When Heusler Co2MnGa (Fm-3m) (+0.8% uniaxial strain along [110]) is calculated with GGA-PBEsol, the volume is 11.2 Å³/atom.
We ran GGA-PBEsol on AlGaAgNi (F-43m, cubic) and found that its volume is 13.8 Å³/atom.
We ran HISS on Al3InN2P2 (P3m1, trigonal) and found that its bulk modulus is 125 GPa.
We ran r²SCAN on Mg2SiTe2Se2 (Fmm2, orthorhombic) and found that its formation energy is -0.82 eV/atom.
We ran r²SCAN on Al3Pt4Ti (P4/mmm, tetragonal) and found that its density is 12.76 g/cm³, its mean distance to the nearest neighbour is 2.690 Å, its lattice constant a is 4.587 Å, its lattice constant c is 5.624 Å and its mean distance from the Pt site to its 8 nearest neighbours is 2.690 Å.
We ran SevenNet-l3i5 (machine-learned potential) on Ag4SiGeSe2S4 (Cm, monoclinic) and found that its volume is 23.9 Å³/atom.
When TiCoGe (P-62m) is calculated with PBEsol+SOC, the largest spin moment on one atom is 0.132 μB and the largest orbital moment on one atom, in size is 0.007 μB.
We ran PET-OMat-S (machine-learned potential) on chalcopyrite GaAgTe2 (under biaxial strain of -3% in the (110) plane) and found that its lowest optical phonon at the zone centre (negative if imaginary) is 24.35 cm⁻¹.